Calculated properties

Calculations on Mn2Ru4SiGe in P4/mmm with DFT (PBEsol) yield an incompressibility of 265 GPa.

Calculations on Li8SnSiO8 in Amm2 with MACE-MPA-0 (machine-learned potential) yield an incompressibility of 83 GPa.

Calculations on MgAg2SnTe3Se in Ama2 with PET-OMat-S (machine-learned potential) yield an incompressibility of 36 GPa.

Calculations on Hg3Zn5S6Se2 in P3m1 with Stillinger-Weber (force field) yield an incompressibility of 80 GPa.

With DFT (PBEsol), we obtain for Rb5RhSO2 in P4/mmm an incompressibility of 23 GPa.

Calculations on HfZr3P4 in P3m1 with PET-OMat-S (machine-learned potential) yield an incompressibility of 137 GPa.

Calculations on Pb2STe in R-3m with SevenNet-l3i5 (machine-learned potential) yield an incompressibility of 42 GPa.

Calculations on Mg2PdO4 in Cmmm with MACE-MPA-0 (machine-learned potential) yield an incompressibility of 103 GPa.

Calculations on Mg2Cd2S3Se in R3m with PET-OMat-S (machine-learned potential) yield an incompressibility of 51 GPa.

Calculations on In4AlP3Sb2 in I-4m2 with MACE-MPA-0 (machine-learned potential) yield an incompressibility of 58 GPa.

Calculations on Cr2Pt2AgAu3 in Fmmm with DFT (r2SCAN) yield an incompressibility of 161 GPa.

Calculations on BaNbAs2 in R-3m with DFT (PBEsol) yield an incompressibility of 79 GPa.